Calculated properties

According to PBEsol, monoclinic PtCoSn (space group C2/m) has an average nearest-neighbor distance at the 12-coordinate Sn site of 2.815 Å.